Computed values

When an N atom (bonded to H and 2 C, and to Si of the surface; donating an H bond to N) of intact adsorbed HNMe2 on amorphous Si3N4 surface bearing 4.3 F nm⁻² and 4.3 NH nm⁻² (θ = 0.86 nm⁻²) is calculated with r2SCAN ΔSCF on r2SCAN+rVV10 geometries (remark: its lab check passed, but had no case like this; one small patch, and a learned potential made the glass; the surface is metastable, as it has a lower form), the core-level N 1s binding energy (from the vacuum level of the adsorbate-free surface, calibrated to one measured line) is 405.65 eV, the core-level N 1s binding-energy shift (relative to the substrate's own line) is 2.83 eV, the initial-state part of the N 1s shift (relative to the substrate's own line) is 2.20 eV and the final-state (screening) part of the N 1s shift (relative to the substrate's own line) is 0.63 eV.

When an N atom (bonded to 2 C and Sn, and to Zr of the surface; one of 2 alike) of intact adsorbed Sn(NMe2)4 on hydroxylated (-111) face of monoclinic-phase ZrO2 bearing 4.5 bridging OH groups per square nanometer (θ = 0.75 nm⁻²) is calculated with r2SCAN ΔSCF on r2SCAN+rVV10 geometries (remark: its lab check passed, but had no case like this; a bond of the surface opens), the core-level N 1s binding energy (from the vacuum level of the adsorbate-free surface, calibrated to one measured line) is 402.91 eV.

When an N atom (bonded to N and O) of intact adsorbed N2O on bare monoclinic HfO2(001) (coverage 0.95 per nm²) is calculated with HSE06 ΔSCF on r2SCAN+rVV10 geometries (remark: its lab check passed, but had no case like this; the surface is metastable, as it has a lower form; less sure, as electrons probably drifted into a level that the hole pulls down), the core-level N 1s binding energy (from the vacuum level of the adsorbate-free surface, calibrated to one measured line) is 407.35 eV.

We ran PBEsol ΔSCF on HSE06 geometries on an N atom (bonded to 3 Si at 1.73 to 1.75 Å; 2.7 Å from the defect's centre; 0.3 Å into the amorphous SiO2 from the interface) at a regular Si-Si bond with added O (charge 0; 1.1 Å into the Si from the interface) in a stack of nitrided SiO2 on Si(001) (remark: atoms' shifts narrowly missed their lab check; one small model of the interface) and found that its core-level N 1s binding energy (from the valence band maximum of Si, calibrated to one measured line) is 397.61 eV.

When a surface N atom (bonded to 2 H and Si, and to Ga of the adsorbate; donating an H bond to N; 0.1 Å below the adsorbate-free surface's top heavy atom) beside intact adsorbed GaMe3 on NH2- and H-passivated Si(100)-2×1 (one of each per dimer, NH2 lining one side of the row and H the other) (θ = 0.85 nm⁻²) is calculated with r2SCAN ΔSCF on r2SCAN+rVV10 geometries (remark: its lab check passed, but had no case like this), the core-level N 1s binding energy (from the vacuum level of the adsorbate-free surface, calibrated to one measured line) is 402.94 eV.

We ran PBEsol ΔSCF on r2SCAN+rVV10 geometries on an N atom (in a molecule with no bond to the surface; bonded to 2 N; accepting an H bond from O) of intact adsorbed benzotriazole on (101) face of alpha-cristobalite SiO2 with 2.4 O-bound trimethylsilyl groups and 2.4 OH groups per square nanometre (θ = 0.61 nm⁻²) (remark: its lab check passed, but had no case like this; one of several forms of this termination) and found that its core-level N 1s binding energy (from the vacuum level of the adsorbate-free surface, calibrated to one measured line) is 405.61 eV.

We ran RPBE ΔSCF on r2SCAN+rVV10 geometries on an N atom (bonded to 2 C and Hf) of intact adsorbed HfCp(NMe2)3 on uncovered (110) face of tantalum (θ = 0.81 nm⁻²) (remark: its lab check passed, but had no case like this; partly dissociated, with a bond stretched by over 18%; the hole is probably overscreened in this small cell; a charge-transfer final state, so the main line may lie higher) and found that its core-level N 1s binding energy (from the Fermi level, calibrated to one measured line) is 398.25 eV.

When an N atom (in C4H13N2Si; bonded to 2 C and Si, and to Zn of the surface) of the adsorbed product of the step SiH(NMe2)3 → SiH(NMe2)2* + NMe2* on pristine (10-10)-oriented slab of wurtzite-phase ZnO (θ = 0.75 nm⁻²) is calculated with PBEsol ΔSCF on r2SCAN+rVV10 geometries (remark: its lab check passed, but had no case like this; the product may have lower forms), the core-level N 1s binding energy (from the vacuum level of the adsorbate-free surface, calibrated to one measured line) is 405.10 eV.

We ran r2SCAN ΔSCF on r2SCAN+rVV10 geometries on an N atom (bonded to 2 C and Ta, and to Si of the surface) of intact adsorbed Ta(NtBu)(NEt2)3 on clean NiSi(010) (Pnma setting, b the shortest axis) (θ = 0.44 nm⁻²) (remark: its lab check passed, but had no case like this; the thin slab distorts; the surface is metastable, as it has a lower form) and found that its core-level N 1s binding energy (from the Fermi level, calibrated to one measured line) is 399.25 eV.